{"formula": "gaseous IrH(CO)3⁺", "case": "doublet, cation of: tricarbonylhydridoiridium", "xc": "ωB97X-D3(BJ)", "zero-point energy EZP [eV]": 0.913, "lowest harmonic frequency [cm⁻¹]": 81, "ω_max (harmonic) [cm⁻¹]": 2341}
{"formula": "gaseous Al(OSiH3)⁺", "case": "doublet, cation of: (siloxo)aluminium", "xc": "ωB97X-D3(BJ)", "zero-point energy EZP [eV]": 0.818, "lowest harmonic frequency [cm⁻¹]": 97, "ω_max (harmonic) [cm⁻¹]": 2321}
{"formula": "gaseous InFCl2⁺", "case": "doublet, cation of: dichlorofluoroindium", "xc": "ωB97X-D3(BJ)", "zero-point energy EZP [eV]": 0.106}
{"formula": "gaseous WCpH⁻", "case": "doublet, anion of: (cyclopentadienyl)hydridotungsten", "xc": "ωB97X-D3(BJ)", "zero-point energy EZP [eV]": 2.378}
{"formula": "gaseous Ir(NMe2)2", "case": "name: bis(dimethylamido)iridium", "xc": "ωB97X-D3(BJ)", "zero-point energy EZP [eV]": 4.503}
{"formula": "gaseous W(OH)", "case": "name: hydroxotungsten", "xc": "ωB97X-D3(BJ)", "remark": "a ground state's spin is unsure", "zero-point energy EZP [eV]": 0.325}
{"formula": "gaseous NbCl3⁺", "case": "doublet, cation of: niobium trichloride", "xc": "ωB97X-D3(BJ)", "zero-point energy EZP [eV]": 0.110}
{"formula": "gaseous CrOCl2⁻", "case": "quartet, anion of: dichlorooxochromium", "xc": "ωB97X-D3(BJ)", "zero-point energy EZP [eV]": 0.132}
{"formula": "gaseous BOBr⁺", "case": "doublet, cation of: bromooxoboron", "xc": "ωB97X-D3(BJ)", "zero-point energy EZP [eV]": 0.162}
{"formula": "gaseous Ru(Me-amd)2(CO)⁺", "case": "doublet, cation of: carbonylbis(N,N'-dimethylacetamidinato)ruthenium", "xc": "ωB97X-D3(BJ)", "zero-point energy EZP [eV]": 7.435}
{"formula": "gaseous CoCp⁻", "case": "quartet, anion of: (cyclopentadienyl)cobalt", "xc": "ωB97X-D3(BJ)", "remark": "a structure keeps a stray imaginary mode", "zero-point energy EZP [eV]": 2.175}
{"formula": "gaseous ZrCl3(O2CH)⁺", "case": "doublet, cation of: trichloro(formato)zirconium", "xc": "ωB97X-D3(BJ)", "zero-point energy EZP [eV]": 0.755, "lowest harmonic frequency [cm⁻¹]": 43, "ω_max (harmonic) [cm⁻¹]": 3167}
{"formula": "gaseous Sn(vinyl)3⁺", "case": "singlet, cation of: trivinyltin", "xc": "ωB97X-D3(BJ)", "zero-point energy EZP [eV]": 3.464}
{"formula": "gaseous GaMe(O2CH)⁺", "case": "singlet, cation of: (formato)(methyl)gallium", "xc": "ωB97X-D3(BJ)", "zero-point energy EZP [eV]": 1.658}
{"formula": "gaseous Ti(OH)4", "case": "name: tetrahydroxotitanium", "xc": "ωB97X-D3(BJ)", "zero-point energy EZP [eV]": 1.408}
{"formula": "gaseous Al(NCO)3⁺", "case": "doublet, cation of: tris(isocyanato)aluminium", "xc": "ωB97X-D3(BJ)", "zero-point energy EZP [eV]": 1.103}
{"formula": "gaseous MoCp(NH2)2⁻", "case": "triplet, anion of: diamido(cyclopentadienyl)molybdenum", "xc": "ωB97X-D3(BJ)", "remark": "a ground state's spin is unsure", "zero-point energy EZP [eV]": 3.602}
{"formula": "gaseous IrOCl3⁺", "case": "doublet, cation of: trichlorooxoiridium", "xc": "ωB97X-D3(BJ)", "zero-point energy EZP [eV]": 0.189, "lowest harmonic frequency [cm⁻¹]": 52, "ω_max (harmonic) [cm⁻¹]": 1033}
{"formula": "gaseous MoH2Cl3⁺", "case": "triplet, rearranged, cation of: trichlorodihydridomolybdenum", "xc": "ωB97X-D3(BJ)", "zero-point energy EZP [eV]": 0.530, "lowest harmonic frequency [cm⁻¹]": 79, "ω_max (harmonic) [cm⁻¹]": 3698}
{"formula": "gaseous TaCpCl4⁻", "case": "doublet, anion of: tetrachloro(cyclopentadienyl)tantalum", "xc": "ωB97X-D3(BJ)", "zero-point energy EZP [eV]": 2.458}
{"formula": "gaseous Ir(dmae)⁺", "case": "doublet, cation of: (2-dimethylaminoethoxo)iridium", "xc": "ωB97X-D3(BJ)", "zero-point energy EZP [eV]": 4.021}
{"formula": "gaseous B(NH2)2⁻", "case": "singlet, anion of: diamidoboron", "xc": "ωB97X-D3(BJ)", "zero-point energy EZP [eV]": 1.432, "lowest harmonic frequency [cm⁻¹]": 99, "ω_max (harmonic) [cm⁻¹]": 3745}
{"formula": "gaseous InMe2(NEt2)", "case": "name: (diethylamido)dimethylindium", "xc": "ωB97X-D3(BJ)", "zero-point energy EZP [eV]": 5.724}
{"formula": "gaseous i-C3F7I", "case": "name: heptafluoro-2-iodopropane", "xc": "ωB97X-D3(BJ)", "zero-point energy EZP [eV]": 1.071}
{"formula": "gaseous Co(NO)", "case": "name: nitrosylcobalt", "xc": "ωB97X-D3(BJ)", "remark": "a ground state's spin is unsure; lacks the spin-orbit correction", "zero-point energy EZP [eV]": 0.148}
{"formula": "gaseous Ru(CO)4(NCMe)⁻", "case": "doublet, in loosely held pieces, anion of: (acetonitrile)tetracarbonylruthenium", "xc": "ωB97X-D3(BJ)", "zero-point energy EZP [eV]": 2.115}
{"formula": "gaseous SiOCl2⁺", "case": "doublet, cation of: dichlorooxosilicon", "xc": "ωB97X-D3(BJ)", "zero-point energy EZP [eV]": 0.185}
{"formula": "gaseous NHBr2⁺", "case": "doublet, cation of: dibromoamine", "xc": "ωB97X-D3(BJ)", "zero-point energy EZP [eV]": 0.427}
{"formula": "gaseous AlMe2(vinyl)", "case": "name: dimethyl(vinyl)aluminium", "xc": "ωB97X-D3(BJ)", "zero-point energy EZP [eV]": 3.082}
{"formula": "gaseous Co(SiH3)⁺", "case": "quartet, cation of: (silyl)cobalt", "xc": "ωB97X-D3(BJ)", "zero-point energy EZP [eV]": 0.652, "lowest harmonic frequency [cm⁻¹]": 239, "ω_max (harmonic) [cm⁻¹]": 2308}
{"formula": "gaseous SiCl2(NMe2)⁺", "case": "singlet, cation of: dichloro(dimethylamido)silicon", "xc": "ωB97X-D3(BJ)", "zero-point energy EZP [eV]": 2.415}
{"formula": "gaseous HfCl3(NC4H8)⁺", "case": "doublet, cation of: trichloro(pyrrolidino)hafnium", "xc": "ωB97X-D3(BJ)", "zero-point energy EZP [eV]": 3.315}